Calculated properties

## Hf4GeN3 in P63/mmc, hexagonal
Meep, on r2SCAN+rVV10 results
wire-grid extinction ratio at 193 nm: 32.3 dB
wire-grid transmittance at 193 nm: 27 %

## Li2WN2 in R3m, rhombohedral
DFT-r2SCAN results
density: 6.25 g/cm³
energy above competing phases: 44 meV/atom
cohesive energy: 4.94 eV/atom
states at Fermi level: 0.08 per eV per atom

## CuBe3GaO5 in R3m
HSEsol results
calculated least direct gap: 3.75 eV
density: 4.87 g/cm³
energy above competing phases: 45 meV/atom

## K2Se3 in Cmc21
r2SCAN+rVV10 results
calculated Kane energy of the transition across the least direct gap: 0.29 eV

## barium tetragermanate in P321, trigonal
DFT-HSE06 results
formation energy: -2.0 eV per atom

## CuSO4 in Pnma
r2SCAN+U results
density: 3.90 g/cm³
energy above competing phases: -65 meV/atom
expt.: density = 3.89 g/cm³ (chalcocyanite, calculated from the cell, X-ray cell)

## LiLu2AgMg8S12 in P1, triclinic
Boltzmann equation in r2SCAN results
ratio of the best direction's lattice thermal conductivity to the worst's at 300 K by the Boltzmann equation in r2SCAN: 1.11
lattice thermal conductivity in its worst direction at 300 K by the Boltzmann equation in r2SCAN: 1.31 W/(m K)
mean width of the phonons, as a share of their frequency, in r2SCAN at 300 K: 3.8 %
mean lattice thermal conductivity in r2SCAN at 300 K: 1.38 W/(m K)

## NaAlSi6O(CN2)4N6 in P21, monoclinic
PBE0 results
magnetic moment: 0.0 μB per atom

## PdSnTe in P213, cubic
r2SCAN+rVV10 results
density: 8.38 g/cm³
energy above competing phases: 27 meV/atom
cohesive energy: 3.91 eV/atom
states at Fermi level: 0.25 per eV per atom

## Y3RuO in Pnma
DFT-r2SCAN results
density: 6.30 g/cm³
energy above competing phases: 19 meV/atom
cohesive energy: 5.79 eV/atom
states at Fermi level: 0.42 per eV per atom

## Ca2LuCu2Si2S in R-3m, rhombohedral
DFT-r2SCAN results
density: 4.90 g/cm³
energy above competing phases: 7 meV/atom
cohesive energy: 4.60 eV/atom
states at Fermi level: 0.17 per eV per atom

## Mn17Fe12 in I-43m, cubic
DFT-r2SCAN results
largest atomic moment: 3.74 μB
magnetisation: 0.18 T
size of the spin polarisation at Fermi level: 5 %